Computed values

Crystal & Symmetry & Method & Remark & Result \\
\hline
BaPdSb2 & Cmcm & r2SCAN & without LO-TO splitting & highest zone-center phonon frequency 160 cm-1 \\
CaGeP2 & I-42d & PBEsol & - & lowest optical phonon at the zone centre (negative if imaginary) 64.82 cm⁻¹ \\
MgAg2SiTe4 & I-4 & r²SCAN+rVV10 & - & volume 31 Å³/atom \\
SrHfV2O8 & P-3m1 & r2SCAN & - & volume 16 Å³/atom \\